DFT results

crystal & system & method & remark & result \\
\hline
amorphous SiCN:H dielectric whose H atomic fraction is 21% (represented by Si46N32C26H28) & reaction Si-C + NH3 → Si-NH2 + H-C of one molecule with one Si-C bond, for one 1.91 Å Si–C bond selected for low product energy, attacked Si coordinated by 2 N and 2 C, leaving C by 1 H and 3 Si, at 84°, 114° and 122° to the breaking bond & r2SCAN+rVV10 & not checked against measurements; the glass is a bond-switching model; this glass's gap and easiest reactions may be those of defects & pre-reactive complex energy relative to the separated reactants (free molecule and empty glass) 0.53 eV \\
aqueous-phase conversion of [Ce(SO4)(H2O)7]⁺ to [Ce(SO4)(OH)(H2O)6] with release of H⁺ & ligand, in any protonation state: sulfate & LC-ωPBE-D3(BJ)/SMD//B3LYP-D4 with no outer waters and a literature proton hydration energy & the same calculation in ωB97M-V/SMD missed its lab check; the method's mean absolute error on like measurements is 4.1 log units & pK_a at 25 °C 11.7 \\